DFT results

When a C vacancy near the interface of SiO2 on 4H-SiC(1-100) (0.2 Å into the 4H-SiC from interface 1, at a site bonded to 1 O + 3 Si) is calculated with TASK (remark: one site in one model; the defect moves or rebonds away from this site; its rebonding leaves an atom further out short of a bond; the same calculation in HSE06 missed its lab check), the transition level above valence band of 4H-SiC (+1/0) is 1.12 eV.